Calculated properties

AuAg (P4/nmm) / HSE06 (remark: doubtful: it includes the strain energy of another functional's geometry) / formation enthalpy -0.03 eV/atom; vs observed: Ag0.5Au0.5 (alloy, Fm-3m): formation enthalpy -0.95 kcal/mol (solid solution)
Ba3HfZrTiO9 (P3m1, #156), +2% biaxial strain in the (0001) plane, other dimensions held / M06-SX / computed VBM–CBM gap 4.49 eV
Sc6Tl2InS3 (C2/m, #12) / HSE06 / computed VBM–CBM gap 0.00 eV
YNiB2 (Amm2, #38), at 6 GPa / LDA / DOS near E_F (about ±0.2 eV) 0.698 states/eV per atom / Fermi-surface average of v_F 2.573 10⁵ m/s
SrRu2Si2 (I4/mmm, #139) / r²SCAN / atomic volume 18.3 Å^3/atom
Mn3Ru (Pm-3m, #221) / PBEsol (remark: doubtful) / elastic constant C44 206.6 GPa / Poisson's ratio (Voigt–Reuss–Hill average) 0.280 / polycrystalline longitudinal sound velocity 7.333 km/s / aggregate shear-wave velocity V_S 4.056 km/s / Debye temperature from elastic constants 601.4 K
Sc3NiCu2 (Cmmm, #65), at 6 GPa / r²SCAN / atomic volume 15.6 Å^3/atom
Pb3S2Se (Immm, #71) / rSCAN / atomic volume 27.3 Å^3/atom
Ta2NbAsB2 (Amm2, #38) / r²SCAN / lowest ω_opt(Γ) (< 0 if imaginary) 72.32 1/cm
Cs3KAuCl3 (P4/mmm, #123) / LDA / polycrystalline longitudinal sound velocity 2.616 km/s / aggregate shear-wave velocity V_S 1.344 km/s / Debye temperature from elastic constants 134.5 K
ZnTa3B8 (P6/mmm, #191) / HSE06 / atomic volume 9.2 Å^3/atom
KCN (Pmmn) / MACE-MPA-0 (machine-learned potential) (remark: doubtful: it relaxed to a cell whose proportions differ from the given one's by over 8%) / formation enthalpy -0.32 eV/atom; vs observed: KCN (Fm-3m): formation enthalpy -113 kJ/mol (298 K)
Sn3HgSeTe3 (Amm2, #38) / mBEEF / formation enthalpy -0.22 eV/atom
Sr4MgAsP7 (Cm, #8) / HSE06 / computed VBM–CBM gap 1.66 eV
BaAuIn3 (I4mm, #107) / PET-OMat-S (machine-learned potential) / formation enthalpy -0.50 eV/atom
rhombohedral LaAlO3 (R-3c), +0.8% uniaxial strain along [0001] / MS1 / strain energy E_s 0.713 meV/atom / longitudinal stress in uniaxial tension (+) or compression (−) 2.916 GPa